HSE06 gives F5HfKORb2 (I4mm) a computed band gap of 6.03 eV.
r²SCAN+U gives O6PaU2 (Immm) a computed band gap of 0.00 eV.
r²SCAN+rVV10 predicts that CsSSe (P-1) has a computed band gap of 0.93 eV.
r2SCAN gives Pt6Rh2Zn (C2/m) a computed band gap of 0.00 eV.
HSE06 predicts that Cs4Pr3BiS8 (R-3m) (remark: 4f levels left out) has a computed band gap of 2.91 eV.
HSE06 predicts that CaCuF6Pd (P4_2nm) has a computed band gap of 3.54 eV.
r2SCAN predicts that Fe2CoZnN (P4/mmm) has a computed band gap of 0.00 eV.
r2SCAN predicts that SnY2 (P-62m) has a computed band gap of 0.00 eV.